Computed values

We ran ωB97M-V with measured sublimation enthalpies on the reaction Ru(PF3)5(g) + 15/2 CH3OH(g) → Ru(s) + 15/2 CO(g) + 5 PH3(g) + 15 HF(g) (remark: this method missed its lab check) and found that its ΔH(298 K) of reaction is 17.33 eV.
When the reaction Ir(C2H4)2Cp(g) + 5/2 CH3CH2OH(g) → Ir(s) + 5/2 CH3CHO(g) + 9/2 C2H4(g) is calculated with ωB97M(2) with measured sublimation enthalpies (remark: the same calculation in ωB97M-V missed its lab check), the ΔH(298 K) of reaction is 2.72 eV.
We ran CCSD(T) with measured sublimation enthalpies and rev-vdW-DF2's formation energy of the solid on the reaction Ni(acac)2(g) + 4 SiH2I2(g) → NiSi2(s) + 2 CH3C(O)CHCCH2(g) + 2 SiI2(g) + H2(g) + 2 H2O(g) + 4 HI(g) (acac: acetylacetonate) and found that its ΔH(298 K) of reaction is 7.07 eV.
We ran CCSD(T) with measured sublimation enthalpies on the overall reaction Mo(C$_6$H$_6$)$_2$(g) + 6 HCHO(g) → Mo(s) + 6 C$_2$H$_2$(g) + 6 CO(g) + 6 H$_2$(g) and found that its ΔH(298 K) of reaction is 10.76 eV.